| crystal | theory | work of separation (WoS) [J m-2] | closest atomic contact across the interface [Å] | interface dipole barrier [eV] |
|---|---|---|---|---|
| NaO(10-10)/monoclinic Ga2O3(100) | r2SCAN+rVV10 | 1.31 | 2.01 | -2.06 |
| Pm-3m CsPbCl3(100) on P-3m1 CaMg2Sb2(0001) | r2SCAN+rVV10 | 0.680 | 2.44 | -0.181 |